Simulation summary

crystal; case; functional; remark; result
unsupported (110) slab of rutile TiO2 (space group P42/mnm) containing 6 cation layers; 2×1 cell, bare, doped with 2 Lu for Ti and 1 O vacancy per 38 Å² cell, dopants in the outermost cation layer; r2SCAN+rVV10; this method missed its lab check; segregation energy from the film's middle (negative if favorable) -0.630 eV per Lu
amorphous In-Zn mixed oxide with a molar In-to-Zn ratio of 1:5; "Zn atom (bonded to 4 O; 3.64 Å from the defect) at an O vacancy (charge 0; the missing O was bonded to 4 Zn; nearest metals Zn at 1.6 Å, Zn at 1.7 Å, Zn at 1.8 Å, Zn at 2.5 Å and In at 3.0 Å)"; r²SCAN; "such values missed their lab check; a learned potential made the glass; it may ionize in a larger cell; the sign means little, as η is near 1"; "quadrupole coupling C_Q of ⁶⁷Zn -36.5 MHz; field-gradient asymmetry η 0.90"